DFT results

amorphous Zn2SiO4, reaction Zn-O + H2O → Zn-OH + H-O of one molecule with one Zn-O bond, at one 2.09 Å bond picked for a low product, with the attacked Zn bonded to 4 O, and the leaving O to 1 Si and 2 Zn at angles of 97° and 137° to the bond, at the transition state
functional: r2SCAN+rVV10
remark: a learned potential made the glass; a higher saddle may lie on the way
Bader charge of the attacked Zn: 1.34 e
Bader charge of the leaving O: -1.46 e
Bader charge of the molecule's O: -1.27 e
Bader charge of the transferred H: 0.65 e